First-principles data

YNiSi (Pnma) was studied in DFT-PBE, where its formation energy equals -0.83 eV per atom.